DFT results

Calculations on the half-Heusler MgCuBi(110) surface (space group #216) (9.0 Å film) with PBE+D3(BJ) (remark: doubtful: it includes the strain energy of another functional's geometry) yield a surface energy of 0.94 J/m2.
Calculations on the TiSiO4(100) surface (space group #31) (7.1 Å film) with PBE yield a mean distance to the nearest neighbour of 1.740 Å, a distance between the film's outermost nuclei of 6.239 Å and a shortest distance between two atoms of 1.642 Å.
Calculations on the (001) surface of MoCo2B4 (space group Immm) (18.5 Å film) with PBEsol yield a work function of 5.13 eV.
Calculations on Ga4Al3BN4As4 (space group P3m1) with r²SCAN+rVV10 (remark: doubtful: it includes the strain energy of another functional's geometry) yield an energy of mixing from GaAlNAs and GaBNAs in the P3m1 structure of 37.82 meV/atom.
Calculations on In4GaSb3As2 (space group Cm) with PET-OMat-S (machine-learned potential) yield a longitudinal speed of sound in a polycrystal of 3.661 km/s, a transverse speed of sound in a polycrystal of 2.032 km/s and an elastic Debye temperature of 211.6 K.
With PBE, we obtain for the B2NP(11-20) surface (space group #160) (7.3 Å film) a theoretical band gap of 0.23 eV.
With r²SCAN+D3(BJ), we obtain for a sheet of BaSnF4 (space group P4/nmm) (2 layers) a hole mass (harmonic mean over directions) of 1.878 m_e.
With r2SCAN, we obtain for a 2D sheet of hafnium platinum sulfide (HfPtS4) a lattice constant a of 3.593 Å, a lattice constant b of 5.976 Å, a mean distance to the nearest neighbour of 2.440 Å, a height between the outermost atoms of 2.908 Å and a mean distance from Hf to its 6 nearest neighbours of 2.538 Å.
With PBEsol, we obtain for substitutional Ge on the P site in TiPN3 (space group #15) (1 in 8) (remark: doubtful: the cells may differ in a second way, such as a distortion that only some of them made, so their differences needn't come from the stated change) a lattice constant a of 9.364 Å, a lattice constant b of 8.693 Å, a lattice constant c of 4.995 Å and a change in volume per atom of 1.720 %.
Calculations on a neutral Li monovacancy in Li-Pd compound LiPd7 (space group #225) (32-atom cell, Pd-rich) with PBEsol yield a formation energy of 1.17 eV.
With PW91, we obtain for a neutral O monovacancy in α-Li2O (48-atom cell, Li-rich) (remark: doubtful: it includes the strain energy of another functional's geometry) a formation energy of 1.29 eV.
Calculations on hafnium zirconium tungsten nitride (Hf2ZrW3N6) (space group #174) with PET-OMat-S (machine-learned potential) yield a bulk modulus of 278 GPa.